Computed values

According to harmonic transition-state theory on optB88-vdW//rev-vdW-DF2, the bond scission of adsorbed MoO2Br that gives MoOBr* and O* on molybdenum (321) (remark: the same calculation in rev-vdW-DF2 missed its lab check on barriers; no saddle was found on the path) has a base-10 logarithm of the forward reaction rate constant in s⁻¹ at 200 °C of 7.5, a base-10 logarithm of the forward reaction rate constant in s⁻¹ at 300 °C of 8.6, a base-10 logarithm of the forward reaction rate constant in s⁻¹ at 400 °C of 9.4 and a log10 of the reverse rate coefficient in s⁻¹ per surface site at 300 °C, for unit coverages of the reacting species of 5.3.

According to harmonic transition-state theory on RPBE//rev-vdW-DF2, the reaction Ru(C2H5)Cp(CO)2* → Ru(cyclo[CCHCHCHCH])(C2H5)(CO)2* + H* on Ru(0001) precovered with 5.0 O per nm² (1.59 nm² cell) (remark: may be too fast, as any rise to the separated fragments isn't counted; the reactant is unbound in this method, so this means little) has a base-10 logarithm of the forward reaction rate constant in s⁻¹ at 200 °C of 6.4, a base-10 logarithm of the forward reaction rate constant in s⁻¹ at 300 °C of 7.4 and a base-10 logarithm of the forward reaction rate constant in s⁻¹ at 400 °C of 8.1.

According to harmonic transition-state theory on r2SCAN+rVV10//rev-vdW-DF2, the reaction SiN* → N* + Si* on Al-terminated γ-TiAl(110) (remark: the same calculation in rev-vdW-DF2 missed its lab check on barriers; the slab's lower magnetic state isn't used) has a base-10 logarithm of the forward reaction rate constant in s⁻¹ at 200 °C of 9.4, a base-10 logarithm of the forward reaction rate constant in s⁻¹ at 300 °C of 10.0, a base-10 logarithm of the forward reaction rate constant in s⁻¹ at 400 °C of 10.4 and a log10 of the reverse rate coefficient in s⁻¹ per surface site at 300 °C, for unit coverages of the reacting species of 8.2.

According to harmonic transition-state theory on rev-vdW-DF2, the reaction AlCpCl* → Al(Cp)* + Cl* on Al/Co-terminated CoAl(110) (remark: this method missed its lab check on barriers) has a base-10 logarithm of the forward reaction rate constant in s⁻¹ at 200 °C of 3.5, a base-10 logarithm of the forward reaction rate constant in s⁻¹ at 300 °C of 5.0, a base-10 logarithm of the forward reaction rate constant in s⁻¹ at 400 °C of 6.1 and a log10 of the reverse rate coefficient in s⁻¹ per surface site at 300 °C, for unit coverages of the reacting species of 7.1.

According to harmonic transition-state theory on rev-vdW-DF2, the reaction HCl* → Cl* + H* on Si-terminated CoSi2(111) precovered with 2.0 Co(Cp) per nm² (1.49 nm² cell) (remark: this method missed its lab check on clean surfaces' barriers; the barrier may be too low, as DFT didn't follow the whole path) has a base-10 logarithm of the forward reaction rate constant in s⁻¹ at 200 °C of 13.0, a base-10 logarithm of the forward reaction rate constant in s⁻¹ at 300 °C of 13.1, a base-10 logarithm of the forward reaction rate constant in s⁻¹ at 400 °C of 13.1 and a log10 of the reverse rate coefficient in s⁻¹ per surface site at 300 °C, for unit coverages of the reacting species of 5.0.

According to harmonic transition-state theory on optB88-vdW//rev-vdW-DF2, the reaction TiF* → Ti* + F* on Si-terminated C54-TiSi2(111) precovered with 8.8 Si per nm² (1.36 nm² cell) (remark: the same calculation in rev-vdW-DF2 missed its lab check on clean surfaces' barriers; the surface itself rearranges; no saddle was found on the path) has a base-10 logarithm of the forward reaction rate constant in s⁻¹ at 200 °C of 2.9, a base-10 logarithm of the forward reaction rate constant in s⁻¹ at 300 °C of 4.7, a base-10 logarithm of the forward reaction rate constant in s⁻¹ at 400 °C of 6.0 and a log10 of the reverse rate coefficient in s⁻¹ per surface site at 300 °C, for unit coverages of the reacting species of 11.8.

According to harmonic transition-state theory on rev-vdW-DF2, the reaction Si(CH3)2(OC(CF3)(CHC(CF3)(O)))* → hfac* + Si(CH3)2* on Ir(111) (hfac: hexafluoroacetylacetonate) (remark: this method missed its lab check on barriers) has a base-10 logarithm of the forward reaction rate constant in s⁻¹ at 200 °C of 6.9, a base-10 logarithm of the forward reaction rate constant in s⁻¹ at 300 °C of 8.1, a base-10 logarithm of the forward reaction rate constant in s⁻¹ at 400 °C of 9.0 and a log10 of the reverse rate coefficient in s⁻¹ per surface site at 300 °C, for unit coverages of the reacting species of 9.7.

According to harmonic transition-state theory on r2SCAN+rVV10//rev-vdW-DF2, the surface reaction cyclo[CH2CHCHCHCHCH](ads) → C6H6(ads) + H(ads) on Rh(111) (remark: the same calculation in rev-vdW-DF2 missed its lab check on barriers; the slab's lower magnetic state isn't used) has a base-10 logarithm of the forward reaction rate constant in s⁻¹ at 200 °C of 10.4, a base-10 logarithm of the forward reaction rate constant in s⁻¹ at 300 °C of 10.9, a base-10 logarithm of the forward reaction rate constant in s⁻¹ at 400 °C of 11.2 and a log10 of the reverse rate coefficient in s⁻¹ per surface site at 300 °C, for unit coverages of the reacting species of 4.3.